DFT results

Calculations on S on C's site next to a vacancy of Si in 4H-SiC in P63mc (4H polytype, charge -1, spin 1/2, on the hexagonal site of C and the quasi-cubic site of Si, about C1 symmetry, nucleus: C with 3 Si at 1.84 to 1.85 Å, with the most spin) with HSE06 hybrid DFT yield an isotropic ¹³C hyperfine coupling constant of 107 MHz, a dipolar ¹³C hyperfine coupling constant T (A∥ = a_iso + 2T) of 62.0 MHz, a ∫(ρ↑ − ρ↓) dV over the atom's Voronoi cell of 0.715 electrons, a s-projected spin magnetization within the atom's PAW sphere of 0.027 electrons and a p-orbital spin population in the atom's PAW sphere of 0.352 electrons.